Simulation summary

Task: estimate the HSE06 hybrid DFT result for CuGa2AsS2 [I-4m2] (+2% uniaxial strain along [100], other dimensions held).
Answer: calculated Eg^dir 0.991 eV, ΔE vs. the undeformed cell 3.619 meV atom⁻¹ and σ (uniaxial, tension positive) 2.774 GPa

Q: What does DD-r2SCANH give for CsScCdBr6 [#149] (cell parameters taken from CsScCdCl6)?
A: The calculated Eg^dir is 5.908 eV.

Task: estimate the HISS+SOC result for TeCl3 [Cm].
Answer: calculated Eg^dir 3.848 eV

Q: What does PBEsol0 give for CsNaCdS2 [I-4m2]?
A: The calculated Eg^dir is 3.373 eV.

Q: What does r2SCAN meta-GGA give for ScGaAlN3 [#44]?
A: The calculated Eg^dir is 2.506 eV.

Q: What does HSE06 hybrid DFT give for AlPO4 [#216] (cell parameters taken from AlVO4)?
A: The calculated Eg^dir is 6.111 eV.

Task: estimate the DFT (PBEsol) result for Ba3CaS4 [#123].
Answer: calculated Eg^dir 1.933 eV

Task: estimate the r2SCAN meta-GGA result for Y4GaN5 [#71] (cell parameters taken from Sc4GaN5).
Answer: calculated Eg^dir 0.809 eV

Q: What does HSE06 hybrid DFT give for BeZn5SSe5 [#6] (pressure: 0.5 GPa)?
A: The calculated Eg^dir is 2.789 eV.

Q: What does HSE06+D3(BJ) give for Zr3SSe5 [#156]?
A: The calculated Eg^dir is 1.508 eV.

Q: What does HSE06 hybrid DFT give for Ge5SnS5Te [#156]?
A: The calculated Eg^dir is 1.136 eV.

Task: estimate the r2SCAN50 result for alpha-SrSiO3 (-0.8% biaxial strain parallel to (100)).
Answer: calculated Eg^dir 9.746 eV

Task: estimate the HSE06 hybrid DFT result for CdCN2 [#122] (-1.5% biaxial strain parallel to (100)).
Answer: calculated Eg^dir 4.151 eV, ΔE vs. the undeformed cell 1.585 meV atom⁻¹ and mean in-plane stress (negative in compression) -0.984 GPa

Q: What does HSE06 hybrid DFT give for BeZn4SeTe4 [#44] (+0.5% biaxial strain parallel to (100))?
A: The calculated Eg^dir is 2.341 eV.

Task: estimate the r2SCAN meta-GGA result for Ba2AgCuTe2F2 [P-4m2] (at 3 GPa).
Answer: calculated Eg^dir 1.677 eV

In experiments on unstrained InSe (rhombohedral, R3m), the smallest direct gap is 1.35 eV.
Task: estimate the r2SCANh result for gamma-InSe [#160] (-1.6% [11-20] uniaxial strain).
Answer: calculated Eg^dir 1.364 eV

Task: estimate the DD-r2SCANH result for CdI2-type SiS2 (shear strain of +1.2% between the [11-20] and [0001] directions).
Answer: calculated Eg^dir 3.152 eV

Task: estimate the HISS result for Cs4Au4Se2TeS [#44] (cell parameters taken from Rb4Au4Se2TeS).
Answer: calculated Eg^dir 2.744 eV

Task: estimate the HSE06 hybrid DFT result for KAlSi [P-6m2] (on the lattice of KGaSi).
Answer: calculated Eg^dir 1.146 eV

Q: What does evGW@r2SCAN give for Cs2FBr [#166]?
A: The calculated Eg^dir is 7.905 eV.

Task: estimate the DFT (PBEsol) result for SrGeTa2O8 [#12].
Answer: calculated Eg^dir 4.390 eV

Q: What does PBEsol+D3 give for Ga2SSe2 [#44] (-1% biaxial strain parallel to (001))?
A: The calculated Eg^dir is 1.311 eV.

Q: What does SCAN0 give for Cu2CrS4 [#111] (+2% biaxial strain parallel to (001))?
A: The calculated Eg^dir is 2.249 eV.

Task: estimate the HSEsol result for SnCl3 [#12] (pressure: 4 GPa) (remark: doubtful: the cells may differ in a second way, such as a distortion that only some of them made, so their differences needn't come from the stated change).
Answer: calculated Eg^dir 2.887 eV